First-principles data

When WNi9Al2 (No. 123) is calculated with r2SCAN, the elastic constant (C11) is 319 GPa, the elastic constant (C12) is 171 GPa, the elastic constant (C13) is 180 GPa, the elastic constant (C33) is 297 GPa, the elastic constant (C44) is 154 GPa and the elastic constant (C66) is 150 GPa.
We ran r²SCAN+U on Ba2YCr2F11 (P32) and found that its elastic constant (C11) is 88.1 GPa, its elastic constant (C12) is 46.6 GPa, its elastic constant (C13) is 47.8 GPa, its elastic constant (C33) is 96.2 GPa, its elastic constant (C44) is 25.9 GPa and its elastic constant (C14) is 2.5 GPa.
We ran r2SCAN on SrSbO3 (No. 14) and found that its elastic constant (C46) is 5.0 GPa.
When LuFe4B (P6/mmm) is calculated with r2SCAN, the elastic constant (C11) is 281 GPa, the elastic constant (C12) is 94.4 GPa, the elastic constant (C13) is 96.8 GPa, the elastic constant (C33) is 315 GPa and the elastic constant (C44) is 88.8 GPa.
When WIr5 (Cmmm) is calculated with r2SCAN, the elastic constant (C44) is 254 GPa, the elastic constant (C55) is 286 GPa and the elastic constant (C66) is 252 GPa.
We ran r2SCAN on Sr5CaZn6 (Cmmm) and found that its elastic constant (C44) is 21.6 GPa, its elastic constant (C55) is 21.8 GPa and its elastic constant (C66) is 14.8 GPa.
We ran r2SCAN on Cs3AlGe2O7 (No. 15) and found that its elastic constant (C46) is 1.2 GPa.
We ran r2SCAN on Ti4Nb2C3S3 (No. 15) and found that its elastic constant (C44) is 151 GPa, its elastic constant (C55) is 152 GPa, its elastic constant (C66) is 128 GPa, its elastic constant (C15) is 0.0 GPa, its elastic constant (C25) is -0.1 GPa and its elastic constant (C35) is 0.0 GPa.
When WMo2O6 (No. 136) is calculated with r²SCAN+U, the elastic constant (C11) is 263 GPa, the elastic constant (C12) is 208 GPa, the elastic constant (C13) is 166 GPa, the elastic constant (C33) is 377 GPa, the elastic constant (C44) is 69.3 GPa and the elastic constant (C66) is 216 GPa.
We ran r2SCAN on RbAl3P6O20 (No. 20) and found that its elastic constant (C44) is 33.4 GPa, its elastic constant (C55) is 42.7 GPa and its elastic constant (C66) is 38.0 GPa.
We ran r2SCAN on Nd(IO3)3 (neodymium iodate) (No. 14) and found that its elastic constant (C44) is 26.8 GPa, its elastic constant (C55) is 33.2 GPa, its elastic constant (C66) is 18.2 GPa, its elastic constant (C15) is 7.0 GPa, its elastic constant (C25) is 0.9 GPa and its elastic constant (C35) is 1.4 GPa.
When TbRuSi (No. 62) is calculated with r2SCAN, the elastic constant (C11) is 231 GPa, the elastic constant (C12) is 94.8 GPa, the elastic constant (C13) is 99.0 GPa, the elastic constant (C22) is 209 GPa, the elastic constant (C23) is 126 GPa and the elastic constant (C33) is 171 GPa.